silicon (100)-(2×1) surface whose dimers each carry one NH₂ and one H, with NH₂ always on the same side of the row, etch step (*Si)2(*SiH)Si(NH2) + HBr(g) → (*Si)2SiBr(NH2) + *SiH2 (HBr breaking the Si-Si dimer bond), 1.18 nm² slab model by r2SCAN+rVV10 → zero-point correction to the transition-state energy (relative to the separated reactants) -0.03 eV, zero-point correction to the reaction energy (from the separated reactants to the product) 0.09 eV
H-terminated InN(0001) apart from the reaction site, reaction SiH2(g) + NH2* → NH(SiH3)* (insertion in a surface bond) at a surface In atom, 0.75 ML H coverage, H on an adjacent In, 1.30 nm² surface cell by r2SCAN+rVV10 (remark: a structure isn't fully relaxed; the surface rearranged as it relaxed) → zero-point correction to the transition-state energy (relative to the separated reactants) -0.05 eV, zero-point correction to the adsorption energy before reaction 0.20 eV, zero-point correction to the reaction energy (from the separated reactants to the product) 0.06 eV
a-Ta₂O₅, reaction Ta-O + HCl → Ta-Cl + H-O of one molecule with one Ta-O bond, for cleavage of one 2.01 Å bond selected for a low transition-state energy, where the attacked Ta has 5 O neighbors and the departing O has 3 Ta neighbors, with angles of 100° and 141° to the bond at that O by r2SCAN+rVV10 (remark: a learned potential made the glass; the attacked bond doesn't fully break) → zero-point correction to the transition-state energy (relative to the free gas and the empty glass) 0.02 eV, zero-point correction to the reaction energy (from the free gas and the empty glass) 0.15 eV
amorphous TiSi2O6, reaction Si-O + NH3 → Si-NH2 + H-O of one molecule with one Si-O bond, at one 1.66 Å bond picked for a low transition state, with the attacked Si bonded to 4 O, and the leaving O to 1 Si and 1 Ti at an angle of 142° to the bond by r2SCAN+rVV10 (remark: a learned potential made the glass; other bonds change too; the highest of 2 saddles; rough, as the saddle's unstable mode wasn't resolved; counted from a lower form of the glass) → zero-point correction to the transition-state energy (relative to the free gas and the empty glass) 0.13 eV
silicon-rich hydrogenated amorphous silicon nitride (SiN:H) with 13% H (modelled as Si52N56H16), reaction Si-H + NH3 → Si-NH2 + H2 of one molecule with one Si-H bond, at one 1.48 Å bond picked as typical, with the attacked Si bonded to H at 1.48, N at 1.75, N at 1.77 and Si at 2.41 Å, and the leaving H to 1 Si by r2SCAN+rVV10 (remark: the glass is a bond-switching model) → zero-point correction to the transition-state energy (relative to the free gas and the empty glass) -0.03 eV
methyl-terminated OSG (SiCOH) with Me/Si = 1.0 (Si₂₂C₂₂O₃₃H₆₆ cell), reaction Si-O + H2S → Si-SH + H-O of one molecule with one Si-O bond, representative scissile bond of 1.63 Å, attacked Si center bearing 3 O and 1 C, departing O 2-fold coordinated by Si with a bond angle of 133° by r2SCAN+rVV10 (remark: the glass is a bond-switching model; rough, as the saddle's unstable mode wasn't resolved) → zero-point correction to the transition-state energy (relative to the free gas and the empty glass) 0.10 eV
a-La₂Si₂O₇, reaction Si-O + H2 → Si-H + H-O of one molecule with one Si-O bond, one site chosen for a low-lying TS, bond length 1.59 Å, attacked Si neighbors: 4 O, leaving O neighbors: 1 Si + 2 La, angles to the bond: 94°, 114° by r2SCAN+rVV10 (remark: a learned potential made the glass; other bonds change too; the attacked bond doesn't fully break) → zero-point correction to the transition-state energy (relative to the free gas and the empty glass) 0.16 eV, zero-point correction to the reaction energy (from the free gas and the empty glass) 0.26 eV
amorphous ZnSnO3, reaction Zn-O + H2O → Zn-OH + H-O of one molecule with one Zn-O bond, at one 2.06 Å bond picked as typical, with the attacked Zn bonded to 5 O, and the leaving O to 2 Sn and 2 Zn at angles of 104°, 109° and 110° to the bond by r2SCAN+rVV10 (remark: a learned potential made the glass; other bonds change too; the highest of 2 saddles; the H passes by way of another atom; the energy may include a settling of the glass; a higher saddle may lie on the way) → zero-point correction to the transition-state energy (relative to the free gas and the empty glass) 0.08 eV
phosphosilicate glass with one P to eight Si (modelled as Si32P4O74), reaction P=O + H2 → P(H)-OH of one molecule with one P=O bond, at one 1.45 Å bond picked for a low transition state, with the attacked P bonded to 4 O, and the double bond's O to 1 P by r2SCAN+rVV10 (remark: the glass is a bond-switching model; other bonds change too; the highest of 2 saddles; a higher saddle may lie on the way) → zero-point correction to the transition-state energy (relative to the free gas and the empty glass) 0.18 eV
NH₂/OH/NH-terminated a-Si₂N₂O (1.7, 3.4 and 3.4 groups/nm², respectively), etch step (*N)(*O)2Si(NH2) + HF(g) + NH3(g) → (*N)(*O)SiF(NH2) + *OH + NH3(g) (HF breaking the Si-O back bond, with NH3 as the proton's relay), Si site with initial bond lengths Si-O 1.63, 1.64 Å and Si-N 1.71, 1.72 Å, breaking the 1.63 Å bond, 1.18 nm² cell by r2SCAN+rVV10 (remark: one patch of a glass that a learned potential made; one site of one small amorphous model; the saddle covers only a later part of the step; the surface is metastable, as it has a lower form) → zero-point correction to the transition-state energy (relative to the separated reactants) 0.23 eV
a-TiO₂, reaction Ti-O + CH3OH → Ti-OCH3 + H-O of one molecule with one Ti-O bond, for one representative 1.95 Å Ti–O bond, attacked Ti coordinated by 6 O, leaving O by 3 Ti, at 107° and 135° to the breaking bond by r2SCAN+rVV10 (remark: a learned potential made the glass; other bonds change too; rough, as the saddle's unstable mode wasn't resolved; the attacked bond doesn't fully break; a higher saddle may lie on the way) → zero-point correction to the transition-state energy (relative to the free gas and the empty glass) 0.11 eV
a-Hf₂Si₂O₅N₂, reaction Hf-O + NH3 → Hf-NH2 + H-O of one molecule with one Hf-O bond, single typical site: bond length 2.33 Å, Hf under attack with 5 O and 2 N neighbors, departing O with 1 Si and 2 Hf neighbors at 87° and 108° to the bond by r2SCAN+rVV10 (remark: a learned potential made the glass; other bonds change too; the attacked bond doesn't fully break) → zero-point correction to the transition-state energy (relative to the free gas and the empty glass) 0.04 eV, zero-point correction to the reaction energy (from the free gas and the empty glass) 0.14 eV